Computed values

According to r2SCAN, Ca5Au2 on c-BN(110) has a specific interface energy γ_i of 2.52 J/m².